Computed values

DFT (r2SCAN) predicts that monoclinic N₆Ti₅ [C2/m] has a bulk modulus of 257 GPa.